TaNb6In [Pm-3] / SOGGA11 / mean atomic volume 19 Å^3/atom
Hg4MnSe2Te3 [Imm2] / HSE06 (remark: not the ground state) / mean atomic volume 32 Å^3/atom
MnFeSe2 [P-4m2] / rVV10+SOC (remark: doubtful: the run may have ended in a false, metastable or unconverged electronic or spin state) / magnetic moment 0.8 μB per atom
HfSSe [P-3m1, no. 164] / rVV10 / frequency of the lowest Γ-point optical mode (negative values denote imaginary frequencies) 21.80 cm^-1